DFT results

* H diffusion along the Σ7 (0001) twist grain boundary in hcp Ru: DFT (PBEsol) (remark: the same calculation in r2SCAN missed its lab check) diffusion barrier of interstitial H along [3$\bar{1}$$\bar{2}$0] 0.69 eV, diffusion barrier of interstitial H along [$\bar{1}$5$\bar{4}$0] 0.69 eV
* H diffusion along the coincidence interface of Ru(0001) with Al-terminated α-Al2O3(0001), surface cell ratio 3:1, misorientation 30°, ε1 = -1.6% and ε2 = -1.6% in Al$_2$O$_3$: DFT (PBEsol) (remark: the same calculation in r2SCAN missed its lab check; an idealized interface; some host atoms leave their sites in the lowest form; the cell's two interfaces act on each other across the thin layer) diffusion barrier of interstitial H along [2$\bar{1}$$\bar{1}$0] 0.45 eV, diffusion barrier of interstitial H along [01$\bar{1}$0] 0.45 eV
* diffusion of H along the Σ9 (221)[1$\bar{1}$0] symmetric tilt grain boundary of fcc Cu: DFT (PBEsol) (remark: the same calculation in r2SCAN missed its lab check) diffusion barrier of interstitial H along [1$\bar{1}$0] 0.12 eV, diffusion barrier of interstitial H along [11$\bar{4}$] 0.48 eV